First-principles data

Compound; Space group; Theory; Result
ScZrN; P6̄m2; DFT-HSE06; "electronic DOS in a window of about ±0.2 eV centered on the Fermi energy 0.238 states/eV per atom; VRH shear modulus G 75.64 GPa; Hill-averaged Young's modulus 189.9 GPa; elastic modulus C11 307.4 GPa; elastic modulus C12 81.92 GPa; elastic modulus C13 42.01 GPa"
Zr2N; I41/amd; DFT-PBEsol; "electronic DOS in a window of about ±0.2 eV centered on the Fermi energy 0.409 states/eV per atom; direction-averaged Drude plasma frequency 3.222 eV; bare in-plane plasma frequency ωp,ab 3.196 eV; Drude plasma frequency for light polarized along c 3.272 eV; directionally averaged resistivity–mean free path product 20.49 10⁻¹⁶ Ω m²; ρλ perpendicular to the c-axis 19.57 10⁻¹⁶ Ω m²"
PtTe; R3m; DFT-HSE06; electronic DOS in a window of about ±0.2 eV centered on the Fermi energy 0.357 states/eV per atom
ZnLaScCd; F4̄3m; DFT-PBEsol; "electronic DOS in a window of about ±0.2 eV centered on the Fermi energy 1.292 states/eV per atom; average electron speed at the Fermi level 2.419 10⁵ m/s; VRH shear modulus G 21.58 GPa; Hill-averaged Young's modulus 57.96 GPa; elastic modulus C11 77.71 GPa; elastic modulus C12 53.52 GPa"